| Crystal | Case | Theory | Remark | ΔE_rxn (separated reactants → adsorbed products) [eV] | Reaction energy from the separated reactants to the separated products [eV] | Energy required to desorb the gaseous product [eV] |
|---|---|---|---|---|---|---|
| bare TiN(100) slab | reaction C2H2N3* + H2 → triazole + H* at a full inhibitor layer of 1,2,4-triazole (bound by triazole → C2H2N3* + ½ H2; 5.6 per nm²), 1.78 nm² cell | optB88-vdW//r2SCAN+rVV10 | r2SCAN+rVV10 missed its lab check on layers' densities and losses | 0.80 | 2.01 | 1.21 |